Computed values

1. LiRu7N [Cmc21]: r2SCAN shear modulus 146 GPa, Young's modulus 366 GPa
2. YWN3 [C2/c]: r2SCAN shear modulus 48 GPa, Young's modulus 117 GPa
3. CsCoMn2O6 [C2/m]: r2SCAN+U shear modulus 33 GPa, Young's modulus 86 GPa
4. Y4BS3 [I4/mmm]: PBEsol shear modulus 66 GPa, Young's modulus 162 GPa
5. Ni15O16 [P-1]: r2SCAN shear modulus 92 GPa, Young's modulus 240 GPa
6. Co2Fe3Se13 [P21/m]: r2SCAN shear modulus 41 GPa, Young's modulus 99 GPa
7. CaY3CO3 [Pm-3m]: r2SCAN shear modulus 106 GPa, Young's modulus 256 GPa
8. SrMoO4 (strontium molybdate) [P21/c]: r2SCAN+U shear modulus 21 GPa, Young's modulus 55 GPa [expt.: SrMoO4 (I41/a): shear modulus 33 GPa, Young's modulus 87 GPa]
9. Sc4PdAu5 [P4/mmm]: r2SCAN shear modulus 42 GPa, Young's modulus 113 GPa
10. CuWMoO7 [P-1]: r2SCAN shear modulus 44 GPa, Young's modulus 106 GPa
11. CuAu-ordered InGaP2 [P-4m2]: r2SCAN+rVV10 shear modulus 43 GPa, Young's modulus 110 GPa
12. PtIrTe2 [R3m]: r2SCAN+D4 shear modulus 23 GPa, Young's modulus 62 GPa